B4 Fe1 Rh4 Y2 (Fmmm)
functional: DFT-r2SCAN
unscreened plasma energy of free electrons: 2.88 eV
lowest plasmon: 15.02 eV
sunlight absorbed by an opaque piece: 45 %
daylight through a 10 nm film: 21 %
width of hyperbolic range: 0.00 eV
mean interband ε2 from 800 to 2500 nm: 29

ScRh2In (Fm-3m)
functional: DFT-r2SCAN
unscreened plasma energy of free electrons: 3.16 eV
lowest plasmon: 13.30 eV
plasmonic quality −ε1/ε2 at 633 nm: 0.29
sunlight absorbed by an opaque piece: 45 %
daylight through a 10 nm film: 35 %
mean interband ε2 from 800 to 2500 nm: 38